Computed values

When a neutral vacant W site (Va_W) in WTiN2 in No. 25 (32-atom supercell, elemental reference states) is calculated with r2SCAN, the formation enthalpy is 2.14 eV. When a neutral Te vacancy in a sheet of WTe2 (36-atom cell, Te-rich) is calculated with MACE-MPA-0 (machine-learned potential), the formation enthalpy is 1.54 eV. We ran r2SCAN on a neutral O interstitial in Ta3SbO10 in Pm (28-atom cell, from the pure elements) (remark: doubtful: it includes the strain energy of another functional's geometry) and found that its formation enthalpy is 1.16 eV. When a neutral vacant Te site (Va_Te) (site 4 of 7) in ordered W0.25Mo0.75S0.25Te1.75 in No. 6 (48-atom supercell, elemental reference states) is calculated with PBE+D3(BJ), the formation enthalpy is 2.85 eV. We ran r2SCAN+rVV10 on a neutral vacant S site (Va_S) (site 2 of 2) in Pt3Se4S2 in No. 146 (36-atom supercell, elemental reference states) (remark: doubtful: it includes the strain energy of another functional's geometry) and found that its formation enthalpy is 1.81 eV. We ran MACE-MPA-0 (machine-learned potential) on a neutral vacant O site (Va_O) (next to 2 Cu and 2 Sn) in Sn3CuO4 in No. 25 (32-atom supercell, elemental reference states) (remark: doubtful: it includes the strain energy of another functional's geometry) and found that its formation enthalpy is 2.45 eV. We ran PBEsol on a neutral Ag-on-In antisite defect (Ag_In) in double perovskite caesium silver indium bromide (40-atom supercell, elemental reference states) (remark: doubtful) and found that its formation enthalpy is 2.34 eV. We ran r2SCAN on a neutral vacant Al site (Va_Al) (site 2 of 2) in hexagonal Laves phase zirconium dialuminide (Al-rich limit, 36-atom supercell) and found that its formation enthalpy is 2.34 eV. When a neutral vacant Ti site (Va_Ti) in D019 GaTi3 in No. 194 (Ti-rich limit, 24-atom supercell) is calculated with r2SCAN+D3(BJ), the formation enthalpy is 2.21 eV. We ran PBEsol on a neutral In-on-Sc antisite defect (In_Sc) (site 1 of 2) in ordered Sc0.4In0.4Ga0.2N in No. 8 (30-atom supercell, elemental reference states) and found that its formation enthalpy is 4.46 eV. We ran r2SCAN on neutral interstitial Co (Co_i) in fcc cobalt metal (27-atom supercell, elemental reference states) and found that its formation enthalpy is 5.32 eV. We ran PBEsol on a neutral vacant Sn site (Va_Sn) (next to 4 Ge) in ordered Sn0.5Ge0.5 in No. 156 (Sn-rich limit, 32-atom supercell) and found that its formation enthalpy is 1.63 eV. When a neutral vacant Zn site (Va_Zn) (site 2 of 4) in ordered ZnS0.75Se0.25 in No. 156 (32-atom supercell, elemental reference states) is calculated with PBE, the formation enthalpy is 3.61 eV. We ran r2SCAN on a neutral Sn-on-Si antisite in SnSiO4 in P-421m (24-atom cell, from the pure elements) and found that its formation enthalpy is 3.50 eV. We ran MACE-MPA-0 (machine-learned potential) on a neutral O vacancy (3-fold site) in Hf2ZrTiO8 in I-42m (24-atom cell, from the pure elements) and found that its formation enthalpy is 5.38 eV. We ran PBE on a neutral vacant O site (Va_O) (site 1 of 2) in silicon dioxide in No. 182 (O-rich limit, 36-atom supercell) and found that its formation enthalpy is 5.05 eV. We ran LDA on a neutral vacant Pt site (Va_Pt) in PtIr in No. 166 (Pt-rich limit, 32-atom supercell) and found that its formation enthalpy is 1.15 eV. When a neutral Sn-on-Si antisite (site 3 of 3) in SnGe2Si3N8 in Pm (28-atom cell, from the pure elements) is calculated with PBE, the formation enthalpy is 3.13 eV. When neutral interstitial Ga (Ga_i) in GaIn2YO6 in No. 146 (40-atom supercell, elemental reference states) is calculated with r2SCAN (remark: doubtful: it includes the strain energy of another functional's geometry), the formation enthalpy is 3.55 eV. When a neutral vacant W site (Va_W) in a sheet of tungsten disulphide (W-rich limit, 36-atom supercell) is calculated with PBE (remark: doubtful: it includes the strain energy of another functional's geometry), the formation enthalpy is 6.70 eV. We ran rev-vdW-DF2 on a neutral C vacancy (site 2 of 2) in graphite (C) in P63/mmc (36-atom cell, from the pure elements) and found that its formation enthalpy is 7.80 eV. We ran PET-OMAD-S (machine-learned potential) on a neutral Al-on-Au antisite defect (Al_Au) in Al3AuLa in No. 107 (25-atom supercell, elemental reference states) and found that its formation enthalpy is 1.64 eV. When a neutral vacant Sr site (Va_Sr) (7-fold site) in GaSr3P3 in No. 64 (28-atom supercell, elemental reference states) is calculated with PBE+D3(BJ) (remark: doubtful: it includes the strain energy of another functional's geometry), the formation enthalpy is 4.71 eV. When a neutral vacant N site (Va_N) (next to 4 Ge) in ordered Ge2.5Si0.5N4 in No. 216 (28-atom supercell, elemental reference states) is calculated with PBE+D3(BJ) (remark: doubtful: it includes the strain energy of another functional's geometry), the formation enthalpy is 2.37 eV.